Calculated properties

Formula & Symmetry & System & Theory & Drude plasma energy ħω_p [eV] \\
\hline
Li$_3$MgPd$_2$Si$_2$ & R3m & wavelength: 633, thickness: 10 & PBEsol, from the optical spectrum & 6.95 \\